First-principles data

HSE06 hybrid DFT run on Cd5STe2Se2 (P1) finished: mean bond length at the Se site for 4-fold coordination = 2.672 angstrom
DFT (PBEsol) run on ZnAlAsSe (R3m) finished: effective mass of electrons = 0.11 mₑ
DFT (PBEsol) run on tantalum niobium ruthenium nitride Ta2NbRuN4 (Pmm2) finished: N(E) within ~0.2 eV of E_F = 0.392 states/eV per atom
r2SCAN meta-GGA run on PtCd3 intermetallic (P4/mmm) (remark: doubtful: two programs disagree under PBEsol) finished: S-wave velocity of the polycrystalline material = 1.136 km/s, θ_D^el = 143.1 K
DFT (PBEsol) run on magnesium cadmium fluoride MgCd2F6 (P-31m), at the lattice parameters of MgZn2F6 (remark: without LO-TO splitting) finished: highest-frequency Γ mode without LO–TO splitting = 591 cm⁻¹
HSE06 hybrid DFT run on Zr2CO (P4mm) finished: calculated E_gap = 0.00 eV
HSE06 hybrid DFT run on B4N2AsP (Pm) (remark: doubtful: the cell and its end members may not have kept one structure) finished: B2NP–B2NAs mixing energy (Pmn21 endmembers as reference) = 7.277 meV/atom
r2SCAN meta-GGA run on Sn3SiGe4 (Cm), -3% uniaxial strain along [001] finished: a = 14.21 angstrom, unit-cell edge length b = 4.268 angstrom, c = 7.126 angstrom, mass density = 5.268 g cm⁻³, nearest-neighbor distance averaged over all atoms = 2.517 angstrom, minimum first-shell distance around Ge = 2.468 angstrom